When an N atom (in C6H19N3OTa; bonded to 2 C and Ta, and to Ga of the surface) of the adsorbed product of the step O-Ta(NMe2)4* + H2O → O-Ta(NMe2)3(OH)* + HNMe2 (earlier: Ta(NMe2)5 binds at O-H and loses NMe2 as HNMe2) on amorphous InGaZnO4 surface at a coverage of 6.9 OH per nm² (coverage 0.86 per nm²) is calculated with HSE06 ΔSCF on r2SCAN+rVV10 geometries (remark: its lab check passed, but had no case like this; one small patch, and a learned potential made the glass; the surface is metastable, as it has a lower form; the product may have lower forms), the N 1s binding energy (referenced to the vacuum level of the adsorbate-free surface, calibrated to one measured line) is 403.32 eV.
We ran r2SCAN+rVV10 on the reaction C2H5* → H* + C2H4(g) (β-hydride elimination; the group's β H atom goes to a surface As atom that is three or more bonds from its site) at two bonded surface atoms (In-C2H5 and bare As) on InAs (110) surface, otherwise clean (1.57 nm² cell) (remark: not checked against measurements; the initial surface has a lower form) and found that its E_rxn to fully separated products is 0.90 eV and its energy change of reaction up to the adsorbed products is 0.36 eV.
When the reaction Hf(OCH3)2* + 2 F* → HfF2(OCH3)2(g) at the added Hf atom (originally bonded to 6 F) on HfF4(100) with a single HfF4 unit added (1.52 nm² cell) is calculated with RPBE//r2SCAN+rVV10 (remark: not checked against measurements), the energy to desorb the etch product is -0.53 eV.
We ran r²SCAN on the C vacancy (V_C) near the SiO2/4H-SiC(1-100) interface (2.1 Å into the 4H-SiC from interface 2, at a site bonded to 4 Si) (remark: one site in one model; the defect moves or rebonds away from this site; the same calculation in HSE06 missed its lab check) and found that its effective U for charge state +1 is 0.73 eV and its effective U for charge state 0 is 0.28 eV.
When Ta at the symmetric Σ9 (114)[1-10] tilt GB in Rh (fcc) (substituting for Rh, 0.82 solute atoms per nm²) is calculated with LAK + Landauer transport (remark: the same calculation in r2SCAN missed its lab check on pure metals' clean boundaries; may not be converged), the segregation-induced change in GB specific resistance is 0.038 fΩ m², the areal resistance is 0.437 fΩ m², the electron reflection coefficient R (mean) is 51.1 % and the specific Landauer conductance (per unit area) is 1.169 ×10¹⁵ S/m².
When the point defect Zr_In in tetragonal ordered In0.5Al0.5P [P-4m2, No. 115] is calculated with HSE06 (remark: a lower state may be missing; this method missed its lab check on levels), the emission linewidth at 300 K for hole capture by the 0 charge state is 0.23 eV.
When monolayer ZrS2 supported by a polar CuInP2Se6 monolayer (√3×√3 on 1×1 cells, rotated by 30°, the polar layer strained to fit, the polar layer's dipole towards ZrS2, which lies on its side with the Cu) is calculated with optB86b-vdW (remark: not checked against measurements; rough, as the gap is nearly or fully closed; sensitive to the choice of valence shells), the interlayer binding energy is 22.67 meV/Å^2 and the interlayer spacing d (between the facing atomic planes) is 3.060 angstrom.
We ran r2SCAN+rVV10 on the reaction Si3H8(g) + H* → Si2H5* + SiH4(g) (exchange with a surface group; the molecule's Si atom gives one of its own H atoms to the leaving group, and takes the surface's) at a surface Ge atom on hydrogen-covered germanium (001) 2×1 surface (2.56 nm² cell) and found that its R(Si-Ge) in the transition-state geometry, new bond is 3.53 angstrom, its distance between Si and H at the transition state, the shorter of two bonds the reaction forms is 1.62 angstrom, its TS bond distance Si-H, longer of the two bonds formed in the reaction is 2.07 angstrom, its R(Si-Si) in the transition-state geometry, bond broken is 2.82 angstrom, its TS bond length of the Si–H bond that is cleaved is 1.67 angstrom and its TS bond length of the Ge–H bond that is cleaved is 1.57 angstrom.
When the vapor-phase ligand metathesis of Mo(CH3)3F3 with Al(CH3)3 giving Mo(CH3)4F2 and Al(CH3)2F is calculated with ωB97M-V//ωB97X-D3(BJ), the Eckart transmission coefficient for the highest-energy transition state at 100 °C is 1, the Eckart transmission coefficient for the highest-energy transition state at 200 °C is 1, the Eckart transmission coefficient for the highest-energy transition state at 300 °C is 1 and the Eckart transmission coefficient for the highest-energy transition state at 400 °C is 1.
When an O vacancy with added H near the interface of amorphous ZrO2 on amorphous Al2O3 (0.1 Å into the amorphous Al2O3 from interface 1) is calculated with HSE06 (remark: one site in one model; this method missed its lab check), the A_iso(91Zr) of the atom with the highest spin population, q = 0 is 56.1 MHz.
When the reaction AlCpCl2* → AlCpCl* + Cl* on Al-terminated Ni2Al3(10-11) is calculated with RPBE//rev-vdW-DF2, the activation energy from the adsorbed reactant is 0.67 eV and the apparent activation energy relative to the gas-phase reactant is -0.79 eV.
We ran PBE0-D3(BJ) on r2SCAN+rVV10 geometries on the reaction Si-Si + H2 → Si-H + H-Si of one molecule with one Si-Si bond in amorphous SiOₓ with x = 1.5 (modelled as Si44O66) (at one 2.34 Å bond picked as typical, with the attacked Si bonded to 2 O and 2 Si, and the leaving Si to 4 Si at angles of 96°, 97° and 104° to the bond) (remark: not checked against measurements; the glass is a bond-switching model) and found that its relative energy ΔE of the reactant complex (free gas + empty glass = 0) is 0.27 eV.
We ran r²SCAN on Li substituting for Ta in amorphous Ir45Ta55 (mean over sites) (remark: a learned potential made the glass) and found that its Bader partial charge of lithium is 0.82 e, its Bader atomic volume of Li is 2.8 Å^3, its m_Li is 0 Bohr magnetons and its nearest-neighbour distance from Li is 2.51 angstrom.
When the reaction Si-C + H2S → Si-SH + H-C of one molecule with one Si-C bond in SiCO glass without hydrogen (carbon content 9 at.%, represented by Si42C10O64) (at one 1.93 Å bond picked as typical, with the attacked Si bonded to 2 O and 2 C, and the leaving C to 4 Si at angles of 108°, 111° and 127° to the bond) is calculated with r2SCAN+rVV10 (remark: this method missed its lab check on reaction energies; the glass is a bond-switching model), the energy of reaction from the separated gas molecule and glass, negative when energetically favored is 0.58 eV.
When a Ga atom (neighbours O at 1.83, 1.85, 1.85 and 1.92 Å; nearest metal Zn at 2.71 Å; 7.12 Å from the defect) at an O vacancy holding one H (charge 0; as H on metal; the missing O was bonded to 2 Ga and 1 Zn; nearest metals Ga at 1.9 Å, Ga at 2.0 Å, Zn at 3.4 Å, Ga at 3.7 Å and Ga at 3.7 Å) in a-Ga-Zn-O (cation ratio Ga:Zn = 1:1) is calculated with LAK on r2SCAN geometries (remark: not checked against measurements; a learned potential made the glass; the isotropic part lacks core polarization; this form is never the stable one in HSE06), the isotropic ⁶⁹Ga hyperfine interaction A_iso is 28.2 MHz, the smallest-magnitude ⁶⁹Ga A-tensor principal value is 26.3 MHz, the intermediate-magnitude principal value of the ⁶⁹Ga hyperfine tensor is 26.7 MHz and the largest-magnitude principal component of the gallium-69 hyperfine interaction is 31.5 MHz.
When a C atom (in C5HF6O2; bonded to 3 F and C; one of 2 alike) of reacted hexafluoroacetylacetone (enol) (split into C5HF6O2 (on Sn) and H (on O)) on clean rutile SnO2(110) (coverage 0.78 per nm²) is calculated with r2SCAN on r2SCAN+rVV10 geometries (remark: other products may be lower), the C Bader charge (ground state) is 1.89 e, the final-state Bader charge of C, including the core-hole charge is 0.92 e, the Bader electrons gained by the adsorbate upon core-hole creation (overestimates the charge transfer) is 0.16 and the spread of the C 1s initial-state shifts across like atoms (highest minus lowest) is 0.06 eV.
We ran r2SCAN ΔSCF on r2SCAN+rVV10 geometries on a surface O atom (bonded to Mo of the adsorbate; 3.4 Å above the adsorbate-free surface's top heavy atom) beside reacted MoF6 (split into F5MoO (with O from the slab, on In) and F (on In)) on pristine bixbyite-type In2O3(111) (coverage 0.56 per nm²) (remark: its lab check passed, but had no case like this; other products may be lower; less sure, as electrons probably drifted into a level that the hole pulls down) and found that its O 1s binding energy (referenced to the vacuum level of the adsorbate-free surface, calibrated to one measured line) is 537.37 eV, its ΔBE(O 1s) vs. the substrate peak is 2.43 eV and its final-state contribution to the O 1s core-level shift relative to the substrate peak is 0.08 eV.
When a Zn atom (bonded to 4 O; to 5 O without the defect; 3.29 Å from the defect) at an O vacancy (charge +2; the missing O was bonded to 1 Ga and 3 Zn; nearest metals Zn at 2.1 Å, Zn at 2.3 Å, Zn at 2.5 Å, Ga at 3.1 Å and Zn at 3.3 Å) in a-Ga-Zn-O (cation ratio Ga:Zn = 1:2) is calculated with HSE06 on r2SCAN geometries (remark: such values missed their lab check; a learned potential made the glass; includes a lasting rearrangement of the glass), the zinc-67 quadrupolar coupling C_Q is 34.4 MHz.
We ran PBEsol on perovskite BaZrO3 with 1 Y for Zr and 1 Ta for Zr in 8 formula units (lowest arrangement found, stress-free, space group P4/m) (remark: not checked against measurements) and found that its calculated E_g is 2.85 eV.
When the aqueous cleavage of the Si-C bond of Si(OH)2-CH2 in the ring Si(OH)2CH2(SiH2CH2) (a cluster model of SiC or SiCO) by water (3 further explicit waters, in pure water, direct path with no adduct) is calculated with ωB97M-V/SMD//B3LYP-D4 (remark: this method missed its lab check), the ΔE_el(separated reactants → reactant complex) is -35.1 kJ mol⁻¹, the transition-state electronic energy relative to separated reactants, Si-O bond making, Si-C scission and 4 H transfers is 66.3 kJ mol⁻¹ and the electronic energy of the product complex relative to the isolated reactants is -203.6 kJ mol⁻¹.
We ran r2SCAN+rVV10 on the reaction Ge-Se + H2S → Ge-SH + H-Se of one molecule with one Ge-Se bond in a-GeSe2 (at one 2.39 Å bond picked as typical, with the attacked Ge bonded to 4 Se, and the leaving Se to 2 Ge at an angle of 80° to the bond, with the molecule beside it, before it reacts) (remark: a learned potential made the glass) and found that its Bader charge on the attacked Ge atom is 0.99 e, its Bader charge on the leaving Se atom is -0.47 e, its net Bader charge on the reacting molecule's S is 0.03 e and its q_Bader(transferred H) is 0.00 e.
We ran HSE06 on an O vacancy with added 2 H near the interface of amorphous Al2O3 on amorphous SiO2 (5.2 Å into the amorphous Al2O3 from interface 1) (remark: one site in one model; not checked against measurements) and found that its energy gained by binding 2 separate interstitial H atoms from 2.1 Å into a-Al2O3 (positive if bound), E_F at the bottom of the a-Al2O3 conduction band is -1.40 eV.
When the reaction SiH3CH3* → SiH2CH3* + H* on Si-terminated tetragonal MoSi2(112) precovered with 4.0 N(CH3)2 per nm² (1.24 nm² cell) is calculated with optB88-vdW//rev-vdW-DF2 (remark: the same calculation in rev-vdW-DF2 missed its lab check on clean surfaces' barriers; the barrier may be too high, as the path starts above the reactants' lowest state; the saddle has no imaginary mode on a rigid slab; the barrier may be too low, as DFT didn't follow the whole path; it binds differently on the clean surface), the E_TS(covered) − E_TS(clean), both relative to the gas phase is 0.65 eV.
We ran HSE06 on the point defect Cr_Zn in wurtzite zinc oxide [P6_3mc, No. 186] (charge +1, 3 unpaired electrons) and found that its Cr–O interatomic distance (2 closest O neighbours) is 1.89 angstrom, its spring constant along the Cr–O axis for each of the 2 nearest O atoms is 11.7 eV/Å², its distance from Cr to each of its 3rd to 4th closest O neighbors is 1.92 angstrom and its Cr–O bond-stretching force constant k (3rd–4th closest O atoms) is 6.3 eV/Å².
When the reaction O-H* + CrCp2 → O-Cr(C5H5)* + CpH (first ligand exchange) on SiO2(101) surface (α-cristobalite) bearing 4.9 OH/nm² as single silanols (1.63 nm² cell) is calculated with transition-state theory on r2SCAN+rVV10 (remark: this method missed its lab check on barriers; a spin crossing wasn't calculated; the products lie above the transition state), the log10(k/s⁻¹) from the adsorbed state at 100 °C is -1.2, the log10(k/s⁻¹) from the adsorbed state at 200 °C is 1.7, the log10(k/s⁻¹) from the adsorbed state at 300 °C is 3.5 and the log10(k/s⁻¹) from the adsorbed state at 400 °C is 4.9.
When a Si atom (bonded to 3 Cl and Si) of intact adsorbed Si2Cl6 on bare Al(111) (coverage 0.91 per nm²) is calculated with RPBE ΔSCF on r2SCAN+rVV10 geometries (remark: not checked against measurements; partly dissociated, with a bond stretched by over 18%; at best metastable, as a reacted form is lower), the work-function-corrected Si 2p3/2 BE shift (adsorbate-free surface Φ added) relative to Si bonded to 3 Cl and Si in gas-phase Si2Cl6 is -2.74 eV.
When the dissociation of adsorbed CH3CH(CH3)C(CH3)CH3 into adsorbed CH3C(CH3)C(CH3)CH3 and H on the Al/Ru-terminated RuAl(110) surface is calculated with harmonic transition-state theory on r2SCAN+rVV10//rev-vdW-DF2 (remark: the same calculation in rev-vdW-DF2 missed its lab check on barriers; the slab's lower magnetic state isn't used), the log10 of the site-normalized backward rate constant in s⁻¹ at unit coverages, 300 °C is 6.6.
We ran r²SCAN on the (C_B + Mg_B) complex in hexagonal boron nitride (at the measured lattice, charge 0, atom: N with 1 C at 1.30 Å, 1 B at 1.44 Å and 1 Mg at 1.94 Å, 1.3 Å from the defect) and found that its net Bader charge on N in the ground state is -1.78 e and its defect-induced change in the Bader charge on nitrogen is 0.44 e.
We ran r²SCAN on an O atom (bonded to 3 Ga; 2.37 Å from the defect) at an O vacancy (charge +2; the missing O was bonded to 3 Ga; nearest metals Ga at 1.8 Å, Ga at 2.0 Å, Ga at 2.3 Å, Ga at 2.5 Å and Ga at 3.2 Å) in a-In-Ga-O (cation ratio In:Ga = 1:5) (remark: such values missed their lab check; a learned potential made the glass; includes a lasting rearrangement of the glass) and found that its ¹⁷O quadrupole coupling constant (C_Q) is 4.70 MHz and its EFG tensor asymmetry is 0.46.
When a surface O atom (bonded to 2 Zr, and to Zn of the adsorbate; level with the adsorbate-free surface's top heavy atom) beside intact adsorbed ZnEt2 on bare (-111) surface of monoclinic ZrO2 (coverage 0.75 per nm²) is calculated with r2SCAN on r2SCAN+rVV10 geometries, the O Bader charge (ground state) is -1.26 e and the final-state Bader charge of O, including the core-hole charge is -0.79 e.
When an O atom (bonded to 2 In and 2 Zn at 1.91 to 2.23 Å) (the lower in coupling of 2 such) in amorphous mixed oxide of indium, gallium and zinc in the atomic proportions 5:1:3 (defect-free, quenched sample 5) is calculated with r²SCAN (remark: such values missed their lab check; a learned potential made the glass), the ¹⁷O quadrupole coupling constant (C_Q) is -1.22 MHz and the EFG tensor asymmetry is 0.48.
When the reaction Al(CH3)3(g) → Al(CH3)2* + CH3* (dissociative adsorption; Al(CH3)2 goes to the Si rest atom and CH3 to the Si adatom) at an adatom and the nearest rest atom (bare Si and bare Si) on bare Si(111)-(2×2) surface with adatoms (1.54 nm² cell) is calculated with transition-state theory on r2SCAN+rVV10 (remark: this method missed its lab check on barriers), the log10(k/s⁻¹) from the adsorbed state at 400 °C is 11.1, the log10(k/s⁻¹) from the adsorbed state at 600 °C is 11.5, the log10(k/s⁻¹) from the adsorbed state at 800 °C is 11.7 and the log10(k/s⁻¹) from the adsorbed state at 1000 °C is 11.9.